crystal; symmetry; case; theory; average volume per atom [Å^3/atom]
Bi2MnFeO6; No. 146; -3% biaxial strain in the (0001) plane; SevenNet-l3i5 (machine-learned potential); 12.2
Sn3Ge3N8; No. 146; -1.6% biaxial strain in the (0001) plane; DFT-PBEsol; 12.7
Sb2AsPO10; C2; -0.75% uniaxial strain along [001]; PET-OMAD-S (machine-learned potential); 13.1
PbHf2SiO8; No. 156; -; SevenNet-0 (machine-learned potential); 28.0